Simulation summary

| crystal | symmetry | functional | theoretical minimum vertical gap between the valence and conduction bands [eV] |
|---|---|---|---|
| hexagonal BaSb | P-62m | HSE06 | 1.17 |